r²SCAN molecular dynamics predicts that one impact of a neutral 6.8 eV Xe atom on uncovered Pt(111) substrate (target at 0 K, bombarded at 45° to the normal, line of incidence 0.89 and 1.11 Å from two Pt atoms in the top surface plane, depth zero at the highest host atom, negative on the vacuum side) (remark: one trajectory, not a mean) has a kinetic energy of the slab (at 118.7 fs) of 0.86 eV, a kinetic energy of the slab (at 141.7 fs) of 2.39 eV, a kinetic energy of the slab (at 200.7 fs) of 1.48 eV, a kinetic energy of the slab (at 229.4 fs) of 1.15 eV, a kinetic energy of the slab (at 258.1 fs) of 1.38 eV and a kinetic energy of the slab (at 315.9 fs) of 1.57 eV.
rev-vdW-DF2 gives the decomposition of adsorbed cyclo[C(CH)CCHCHCH] to adsorbed cyclo[C(CH)CCCHCH] and adsorbed H on Si-terminated IrSi(011) (cell axes b < a < c) (remark: this method missed its lab check) an activation barrier from the adsorbed reactant of 1.22 eV.